Simulation summary

gas-phase reaction Al(CH3CH(CH3)O)(CH3)2 + SiF(OH)(OSiH3)2 → Al(OSiF(OSiH3)2)(CH3CH(CH3)O)(CH3) + CH4, second reactant: a molecular model of a silanol beside a fluoride; surface modeled: silica | ωB97X-D3(BJ) | first reactant's reacting Al–C bond length 1.95 angstrom | Mayer's bond order for the reacting aluminum-carbon bond in the first-listed reactant 1.08 | Hirshfeld atomic charge on aluminum in reactant 1 0.61 e | length of the hydrogen–oxygen bond that reacts in the second reactant 0.96 angstrom | H–O Mayer bond order in the second reactant (reacting bond) 0.93
wurtzite Al0.67Sc0.33N(0001) sandwiched between short-circuited Ru(0001) electrodes, 6 cation planes across the film, ordered cation sublattice with zigzag chains of the minority species, film's in-plane lattice imposed on hcp Ru, abrupt interfaces and a single domain assumed | PBEsol on r2SCAN+rVV10 geometries (remark: not checked against measurements; the film is so thin that its interfaces distort its middle) | Ez in the film (+z along the out-of-plane polarization) 3.9 MV/cm
Bi solute at the CSL-matched Cu(111)‖Ru(0001) interface, substituting on the most compressed Cu site, one solute atom per 0.72 nm², matched at 13:12 surface cells, rotated by 16.1°, Ru strained by -2.7% and -2.7% | DFT-r2SCAN (remark: not checked against measurements; an idealized interface, with no sites tried inside the Ru) | dopant or impurity segregation energy, bulk Cu substitutional site as zero (negative if trapped) 0.13 eV
regular Si–O bond near the interface between amorphous SiO2 and amorphous La2O3 on top of it, 2.7 Å into the amorphous SiO2 from interface 1, total charge 0, reaction: Si-O + a free H atom → Si• + H-O | r2SCAN+rVV10 (remark: one path at one site in one model; an end point may not be fully relaxed; may include a change elsewhere in the stack; more than one step, with one saddle converged; not checked against measurements) | energy of the transition state relative to the neutral site alone and a free H atom 0.11 eV
vitreous Al3O3N, reaction Al-N + H2O → Al-OH + H-N of one molecule with one Al-N bond, mean of representative bonds, n = 2 | rev-vdW-DF2 on r2SCAN+rVV10 geometries (remark: barely checked against measurements; a learned potential made the glass; probably about 0.2 eV too low, to judge by coupled cluster on molecules; the search is unsure in glasses with a metal; many such bonds gave no path; the molecule may have easier ways to react; at some sites the attacked bond doesn't fully break; at some sites a higher saddle may lie on the way) | TS energy (relative to the isolated molecule and bare glass) 1.90 eV
amorphous InGaZnO4 (cooled at 270 K/ps), Ga atom (neighbours O at 1.85, 1.86 and 1.87 Å; H at 1.57 Å; nearest metal Zn at 2.63 Å; 1.57 Å from the defect) at interstitial H (charge -1; as H on metal; nearest metals Ga at 1.6 Å, Ga at 2.0 Å, In at 2.6 Å, Zn at 3.5 Å and Zn at 3.5 Å) | HSE06 on r2SCAN geometries (remark: such values missed their lab check; a learned potential made the glass; usually not the lowest form at this charge) | ⁷¹Ga quadrupolar coupling constant C_Q -15.7 MHz | electric field gradient asymmetry parameter 0.17
non-crystalline In–Ga–Zn oxide with [In]:[Ga]:[Zn] = 1:3:2, O atom (bonded to 1 In and 2 Ga; 2.89 Å from the defect) at interstitial H (charge -1; as H on metal; nearest metals Ga at 1.5 Å, Zn at 2.6 Å, Ga at 3.0 Å, Ga at 3.0 Å and Ga at 3.1 Å) | DFT-r2SCAN (remark: such values missed their lab check; a learned potential made the glass; usually not the lowest form at this charge) | ¹⁷O quadrupolar coupling constant C_Q 4.82 MHz | electric field gradient asymmetry parameter 0.72
layered hexagonal (held flat) Al0.75Sc0.25N with Ca on 18.8% of the cation sites and compensating vacancies on 6.25% of the N sites, stress-free, one quasi-random Al27Sc12Ca9N45 cell | r2SCAN+rVV10 (remark: not checked against measurements) | a lattice parameter 3.546 angstrom | cell parameter c 4.374 angstrom
polar orthorhombic (Pca21) ZrO2 with Sc on 6.25% of the cation sites and compensating vacancies on 1.56% of the O sites, (001) film at -3% biaxial strain, one quasi-random Zr30Sc2O63 cell, uniform polarization reversal with oxygen crossing the cation planes, through Pbcm | r2SCAN+rVV10 (remark: not checked against measurements) | ferroelectric switching barrier 98.8 meV per formula unit | energy difference between the reversed and initial states at fixed dopant positions 1.4 meV per formula unit | c-axis spontaneous polarization, half the polarization change on switching 64.4 μC/cm2
Pd (palladium) (space group Fm-3m), 60° 1/2⟨110⟩ dislocation, Burgers vector b = 1/2⟨110⟩, line direction ξ = ⟨110⟩, glide on (111), dipole supercell, d_core–core = 24 Å | RPBE on PBEsol geometries (remark: not checked against measurements) | total dislocation energy per unit length, core plus elastic 0.496 eV/Å
amorphous Al2O3 with 7.2 OH per nm², reaction [C2H3O2]* + MoF6 → F* + [C2H3O2]MoF5* at a full inhibitor layer of acetic acid (bound by AcOH + OH* → C2H3O2* + H2O; 5.4 per nm²), 1.11 nm² cell, gas at 10 Pa | transition-state theory on rev-vdW-DF2//r2SCAN+rVV10 (remark: not checked against measurements; from a constrained structure, not a true saddle; one patch of a glass that a learned potential made; other bonds change too; the constraint may raise the top; the product can fall back, so it assumes a further step that takes 1 s; the reference layer relaxed to a lower form; the slab has a lower form; with estimated vibrations) | log10(r_net / s⁻¹) per site at 250 °C, competing reactions neglected -28.6 | log10(r_net / s⁻¹) per site at 400 °C, competing reactions neglected -25.4 | log10(r_net / s⁻¹) per site at 550 °C, competing reactions neglected -23.4
gas-phase reaction AsH2(OiPr) → AsH3 + Me2CO | transition-state theory on ωB97M(2)//PBE0-D3(BJ) (remark: not checked against measurements) | log10(k∞/s⁻¹) at 200 °C -17.4 | log10(k∞/s⁻¹) at 300 °C -12.1 | log10(k∞/s⁻¹) at 400 °C -8.3
bare tungsten(110), tetrakis(dimethylamido)hafnium adsorbed on a full inhibitor layer of 1,3-dimethylimidazol-2-ylidene (bound by IMe → C5H7N2* + ½ H2; 3.4 per nm²), 1.48 nm² supercell, gas pressure 10 Pa | transition-state theory on optB88-vdW//r2SCAN+rVV10 (remark: not checked against measurements; with estimated vibrations) | log₁₀ of the equilibrium fractional surface coverage of the undissociated molecule at 250 °C, reactions excluded -7.6
first transition state in the aqueous cleavage of the Ge-Si bond of Ge(OSiH3)3-SiH3 (a cluster model of SiGe under its native oxide) by OH⁻, 3 further explicit waters, etchant at 1 mol/L, associative path; at this point: Ge-O forms and H transfer | B3LYP-D4/C-PCM | Ge–Si distance to the leaving group 2.378 angstrom | imaginary frequency magnitude 143 cm-1 | incipient Ge–O bond length 2.467 angstrom | forming bond–leaving group bond angle 77 degrees
third transition state in the aqueous cleavage of the Si-N bond of Si(OSiH3)(NH2)2-NHSiH3 (a cluster model of silicon oxynitride) by acid hydrolysis with H3O⁺, 3 further explicit waters, etchant at 1 mol/L, associative path; at this point: 2 H transfers | B3LYP-D4/C-PCM | Si–N distance to the leaving group 1.729 angstrom | imaginary frequency magnitude 644 cm-1
gas-phase reaction Pt(MeCp)(CH3)3 → Pt(CH3)2 + cyclo[C(CH3)CH(CH3)CHCHCH] | CCSD(T)//PBE0-D3(BJ) (remark: the same calculation in ωB97M-V missed its lab check on main-group barriers) | ΔH‡ at 298 K for one step 189.1 kJ mol⁻¹
excess carbon atom in a-Ta4N5, in one cell, at the highest saddle of the easiest endless path, with nearby atoms N 1.44, Ta 2.03, Ta 2.16, Ta 2.26, Ta 2.44 Å away, without zero-point energy | PBEsol on rescaled r2SCAN geometries (remark: not checked against measurements; the glass itself settled at a site, which makes this unsure; for H in metallic glasses such barriers are mostly above the measured ones; a learned potential made the glass) | diffusion activation energy ED 2.44 eV
La-doped rocksalt Al0.67Sc0.33N with 4.17% of the cation sites substituted, no applied stress, one SQS realization with cell contents Al30Sc16La2N48 | r2SCAN+rVV10 | unit-cell volume per cation site 19.69 Å^3
a-SiOC (9 at.% C, H-free, Si42C10O64 supercell), one Ne atom, energetically preferred site in one glass model, centered 2.92 Å from the nearest atom of the unperturbed network, closest approach Ne–O at 2.93 Å | rev-vdW-DF2 on r2SCAN+rVV10 geometries (remark: not checked against measurements; the glass is a bond-switching model) | incorporation energy E_inc (free-gas reference, negative means bound) -0.10 eV
asymmetric 31° (-1 1 -5)/(2 -1 4) boundary in a C54-type TiSi2 bicrystal, lattice parameters ordered a < b < c | PBEsol + Landauer transport (remark: the same calculation in r2SCAN missed its lab check on pure metals' clean boundaries) | Sharvin-corrected specific resistance 2.08 fΩ m² | average electron reflection coefficient, incident from the (-1 1 -5) grain 53.7 % | average electron reflection coefficient, incident from the (2 -1 4) grain 56.4 % | conductance per area from the Landauer formula 0.2644 ×10¹⁵ S/m²
amorphous SiOCN (hydrogen content 11 at.%, cell composition Si40O40N18C10H14), one Ne atom | rev-vdW-DF2 on r2SCAN+rVV10 geometries (remark: not checked against measurements; the glass is a bond-switching model) | solution energy at the most stable site (relative to the free gas, negative if bound, median of 5 cells) -0.11 eV
an isolated pair of neutral Ru and I atoms, lowest electronic state found, head-on collision, by centre-of-mass energy | scalar-relativistic CCSD(T) (remark: not checked against measurements) | distance of closest approach r0 at E = 1000 eV 0.715 angstrom | distance of closest approach r0 at E = 3000 eV 0.516 angstrom
m-zirconia, chlorine atom occupying an oxygen lattice site (ClO), charge 0, spin 1/2, on the O site with 3 Zr at a mean 2.09 Å, about C1 symmetry, nucleus: Zr with 7 O at 2.06 to 2.30 Å, 5.58 Å from the atom with the most spin | DD-PBE0 on HSE06 geometries (remark: hardly checked against measurements for such a metal; much of the isotropic part may be the PAW potential's error; the isotropic part is numerically unsure by about 3 MHz; the orbital term is left out, and may be large; the isotropic part lacks core polarization) | a_iso(⁹¹Zr) -5.80 MHz
4H-silicon carbide (space group P63mc), carbon vacancy (VC), minimum-energy configuration at every charge state | DFT-r2SCAN (remark: not checked against measurements) | relaxation volume in charge state +1 with the Fermi level at the valence band maximum -0.8 Å^3 | defect relaxation volume in charge state +1 at EF = E_CBM -0.5 Å^3 | biaxial strain coefficient of the formation energy ((001) plane, tensile strain positive) in charge state +1, Fermi energy at the valence-band maximum 17 meV/% | strain derivative of the defect formation energy for uniaxial stress along [100] (tensile strain positive), charge state +1, EF at the VBM, minimum over defect orientations -15 meV/% | strain coefficient of the formation energy (tension positive) for uniaxial loading along [100] with free lateral relaxation, most positive over orientations, charge +1, Fermi level at EV 51 meV/%
diamond cubic Si (space group Fd-3m), Mn on Si's site, charge +1, spin 1, about Td symmetry | DD-PBE0 on HSE06 geometries (remark: may be spin-contaminated) | integrated spin density summed over all Mn sites 3.62 electrons | integrated spin density summed over all Si sites -1.62 electrons
amorphous indium gallium zinc oxide (In:Ga:Zn = 5:1:3 in atomic ratio) with interstitial oxygen, site forming a peroxide in charge state 0, one O bonded to Zn (2.03 Å) and two In (2.18 and 2.65 Å), the other to two In (2.10 and 2.16 Å) | DFT-r2SCAN (remark: a learned potential made the glass; not checked against measurements, and a related check on crystals missed; a single hole may be bound too weakly; one site in one model) | effective two-electron correlation energy (U_eff) 0.08 eV
P63mc 4H-SiC with 2.78% N occupancy of the Si sublattice (1.3×10²¹ cm⁻³), ordered array of neutral impurities on quasi-cubic (k) sites, 4 nearest-neighbor C, pure host's r2SCAN lattice, local symmetry C1h, spin-orbit coupling neglected | DFT-r2SCAN (remark: not checked against measurements; another form is close in energy, and other methods may prefer it; the valence band edge is ill-defined) | energy shift on doping of the lowest component of the split valence band maximum in the minority-spin channel -0.328 eV | VBM spectral weight in the lowest of its split levels (minority spin) 17 % | energy of the second-lowest minority-spin VBM-derived level relative to the undoped VBM 0.004 eV | minority-spin spectral weight of the second-lowest level of the split valence band edge 48 % | shift on doping of the third-lowest level into which the valence band edge splits (minority spin) 0.617 eV | spectral weight of the third-lowest level into which the valence band edge splits (minority spin) 24 %
180° ferroelectric domain wall lying in the (10-10) plane of wurtzite Zn0.917Be0.083O, IDB* zigzag inversion boundary, a single random decoration of 216 lattice sites | r2SCAN+rVV10 | mean Zn bond length in the bulk-like region of a domain 1.965 angstrom | mean Be bond length in the bulk-like region of a domain 1.687 angstrom | mean Zn bond length at the domain wall 1.962 angstrom | mean Be bond length at the domain wall 1.680 angstrom
the reaction (Cp)* → cyclo[CCHCHCHCH]* + H* on Ru(10-15) | harmonic transition-state theory on r2SCAN+rVV10//rev-vdW-DF2 (remark: the same calculation in rev-vdW-DF2 missed its lab check on barriers) | 200 °C forward rate constant, log10(k/s⁻¹) 11.5 | 300 °C forward rate constant, log10(k/s⁻¹) 11.8 | 400 °C forward rate constant, log10(k/s⁻¹) 12.0 | log10(k_rev/s⁻¹) at 300 °C, per site at unit coverages 6.3
H2O on Mo(321) | detailed balance with unit sticking on rev-vdW-DF2 (remark: this method missed its lab check on binding energies) | common logarithm of the desorption rate coefficient k_des in s⁻¹ at 200 °C 6.8 | common logarithm of the desorption rate coefficient k_des in s⁻¹ at 300 °C 8.2 | common logarithm of the desorption rate coefficient k_des in s⁻¹ at 400 °C 9.2
non-crystalline In–Ga–Zn oxide with [In]:[Ga]:[Zn] = 2:1:2, O atom (bonded to 1 In and 2 Zn at 1.85 to 2.11 Å), non-defective cell, melt-quench realization 4 | LAK on r2SCAN geometries (remark: such values missed their lab check; a learned potential made the glass) | ¹⁷O quadrupolar coupling constant C_Q 4.82 MHz
the reaction SiHF* → SiF* + H* on Si-terminated NbSi2(10-12) | RPBE//rev-vdW-DF2 (remark: the surface itself rearranges) | activation energy (Ea) relative to the adsorbed reactant state 0.05 eV